DFT results

formula, space group, system, experiment, theory, remark, result
Hg4Cr2As3I3, Pm, -, -, DFT-LDA, doubtful: it includes the strain energy of another functional's geometry, formation energy 0.0 eV/atom
cobalt hafnium titanium germanide (Co₄HfTiGe₄), Cmmm, -, -, r2SCAN meta-GGA, -, mean atomic volume 14 A^3/atom
L12 TaCo₃, Pm3̄m, -, "a = 3.647 Å (α, fcc), density = 12.25 g/cm³ (α, Cu3Au type, X-ray density, metastable phase, X-ray diffraction)", GGA-PBEsol, -, unit cell dimension a 3.586 Å; crystal density 12.89 g/cc; average nearest-neighbor distance 2.535 Å
GeSi₃O₈, Immm, "+3% biaxial strain in the (010) plane, other dimensions held", -, HSE06@PBE, -, calculated E_gap 4.8 eV
hafnium tungsten nitride (HfW₂N₃), P3̄m1, -, -, GGA-PBE, -, D(E) averaged from about 0.2 eV below to about 0.2 eV above EF 0.389 states/eV per atom
ZrTi3Si4, Cmc21, +1.5% biaxial strain in the (100) plane, -, r2SCAN meta-GGA, -, unit cell dimension a 7.274 Å; unit-cell parameter b 10.32 Å; c 6.754 Å; crystal density 4.548 g/cc; average nearest-neighbor distance 2.506 Å; shortest Zr–neighbor distance in the first coordination shell 2.657 Å
B1 AlN, -, -, "AlN (phase not stated): band gap = 6.2 eV (298 K, second group's measurement, ±0.1 eV, optical absorption)", SCAN, -, calculated E_gap 5.5 eV
Mg₂Hg₄S₃Te₃, P3m1, -, -, GGA-PBE, doubtful: it includes the strain energy of another functional's geometry, formation energy -0.5 eV/atom
tungsten rhenium oxide (W₂ReO₉), P3̄m1, +1.6% biaxial strain in the (0001) plane, -, PET-MAD-S 1.6 (machine-learned potential), -, mean atomic volume 14 A^3/atom
In6PAs5, P3m1, "+2.4% biaxial strain in the (0001) plane, other dimensions held", -, r2SCAN meta-GGA, -, E(ε) − E(0) 13.38 meV atom⁻¹; half-trace of the in-plane stress tensor (compression negative) 2.984 GPa
CoAg₂Cu intermetallic, P2/m, -0.8% biaxial strain in the (010) plane, -, GGA-PBEsol, -, magnetic moment 0.4 μB/atom
Pb4GeSe3Te2, Cm, -, -, HSE06 hybrid DFT, -, calculated min. direct gap 0.768 eV